Calculated properties

r²SCAN gives CaSc2Zn9 (space group R-3m) an ε2^inter(0.5 eV) of 94, an ε2^inter(0.75 eV) of 60, an ε2^inter(1 eV) of 34, an ε2^inter(1.25 eV) of 24, an ε2^inter(1.5 eV) of 18 and an ε2^inter(2 eV) of 8.7. r²SCAN gives Pd8In2S (space group P4/mmm, tetragonal) an ε2^inter(3 eV) of 9.9 and an ε2^inter(5 eV) of 5.6. r²SCAN gives Y2InGa (space group P4/mmm, tetragonal) an ε2^inter(3 eV) of 14 and an ε2^inter(5 eV) of 7.6. r²SCAN predicts that La2RhPd3Si4 (space group P-4m2, tetragonal) has an ε2^inter(0.5 eV) of 66, an ε2^inter(0.75 eV) of 47, an ε2^inter(1 eV) of 25, an ε2^inter(1.25 eV) of 22, an ε2^inter(1.5 eV) of 17 and an ε2^inter(2 eV) of 14. r2SCAN+rVV10 gives AgRhTe4 (space group P2/m, monoclinic) an ε2^inter(3 eV) of 16 and an ε2^inter(5 eV) of 5.5. r²SCAN gives Zn3Ga2Al2 (space group P-1) an ε2^inter(3 eV) of 13 and an ε2^inter(5 eV) of 2.3. r²SCAN gives Pd4Ag3Au (space group I4/mmm, tetragonal) an ε2^inter(0.5 eV) of 28, an ε2^inter(0.75 eV) of 21, an ε2^inter(1 eV) of 22, an ε2^inter(1.25 eV) of 20, an ε2^inter(1.5 eV) of 17 and an ε2^inter(2 eV) of 13. r²SCAN predicts that MoRh2Zn2 (space group Cmmm, orthorhombic) has an ε2^inter(3 eV) of 19 and an ε2^inter(5 eV) of 7.9. r²SCAN predicts that Ti2Co (space group Cmcm) has an ε2^inter(0.5 eV) of 65, an ε2^inter(0.75 eV) of 37, an ε2^inter(1 eV) of 36, an ε2^inter(1.25 eV) of 31, an ε2^inter(1.5 eV) of 29 and an ε2^inter(2 eV) of 22. r²SCAN gives Sc2MgHf (space group R-3m) an ε2^inter(3 eV) of 10 and an ε2^inter(5 eV) of 5.4. r²SCAN gives NiPt3 (space group Cmmm) an ε2^inter(3 eV) of 10 and an ε2^inter(5 eV) of 4.9. r²SCAN predicts that NaLiBaSn (space group F-43m, cubic) has an ε2^inter(3 eV) of 13 and an ε2^inter(5 eV) of 3.9. r2SCAN+rVV10 predicts that CaMnC (space group P4/nmm, tetragonal) has an ε2^inter(0.5 eV) of 73, an ε2^inter(0.75 eV) of 31, an ε2^inter(1 eV) of 24, an ε2^inter(1.25 eV) of 18, an ε2^inter(1.5 eV) of 16 and an ε2^inter(2 eV) of 9.5. r²SCAN predicts that HfCo4Rh (space group F-43m) has an ε2^inter(0.5 eV) of 95, an ε2^inter(0.75 eV) of 81, an ε2^inter(1 eV) of 76, an ε2^inter(1.25 eV) of 44, an ε2^inter(1.5 eV) of 34 and an ε2^inter(2 eV) of 19. r²SCAN gives Zr3TiO (space group Pm-3m) an ε2^inter(3 eV) of 13 and an ε2^inter(5 eV) of 6.3. r²SCAN predicts that YIrGa2 (space group Cmcm, orthorhombic) has an ε2^inter(0.5 eV) of 32, an ε2^inter(0.75 eV) of 28, an ε2^inter(1 eV) of 25, an ε2^inter(1.25 eV) of 24, an ε2^inter(1.5 eV) of 19 and an ε2^inter(2 eV) of 20. r²SCAN predicts that VRuRh (space group P6_3/mmc, hexagonal) has an ε2^inter(0.5 eV) of 37, an ε2^inter(0.75 eV) of 27, an ε2^inter(1 eV) of 50, an ε2^inter(1.25 eV) of 39, an ε2^inter(1.5 eV) of 53 and an ε2^inter(2 eV) of 67. r²SCAN predicts that PaHg (space group P-6m2, hexagonal) has an ε2^inter(0.5 eV) of 136, an ε2^inter(0.75 eV) of 76, an ε2^inter(1 eV) of 60, an ε2^inter(1.25 eV) of 35, an ε2^inter(1.5 eV) of 31 and an ε2^inter(2 eV) of 21. r²SCAN predicts that TiPd6Al5 (space group Immm, orthorhombic) has an ε2^inter(3 eV) of 6.0 and an ε2^inter(5 eV) of 7.5. r²SCAN predicts that La10Si8O3 (space group P6/mmm) has an ε2^inter(3 eV) of 12 and an ε2^inter(5 eV) of 9.6. r2SCAN+rVV10 gives La2CoGaSb (space group P4/mmm, tetragonal) an ε2^inter(0.5 eV) of 27, an ε2^inter(0.75 eV) of 18, an ε2^inter(1 eV) of 14, an ε2^inter(1.25 eV) of 20, an ε2^inter(1.5 eV) of 16 and an ε2^inter(2 eV) of 18. r²SCAN gives Sr3Au3Zn8 (space group Immm) an ε2^inter(3 eV) of 8.3 and an ε2^inter(5 eV) of 4.2. r²SCAN predicts that Pd9Cu2In (space group P4/mmm, tetragonal) has an ε2^inter(3 eV) of 9.5 and an ε2^inter(5 eV) of 6.3. r²SCAN predicts that Sc2GaAl (space group Pmma, orthorhombic) has an ε2^inter(0.5 eV) of 12, an ε2^inter(0.75 eV) of 16, an ε2^inter(1 eV) of 21, an ε2^inter(1.25 eV) of 29, an ε2^inter(1.5 eV) of 42 and an ε2^inter(2 eV) of 28.